Simulation summary

When VWSi4 (#65) is calculated with PBEsol, the enthalpy of formation is -0.50 eV atom⁻¹.
When ordered In0.5Ga0.5Sb (#216) is calculated with PBE (remark: doubtful: it includes the strain energy of another functional's geometry), the enthalpy of formation is -0.12 eV atom⁻¹.
When Ta2Ir (I4/mcm) is calculated with PBE, the enthalpy of formation is -0.42 eV atom⁻¹.
We ran PBE+U on Mn5Tl3O14 (#157) and found that its enthalpy of formation is -1.29 eV atom⁻¹.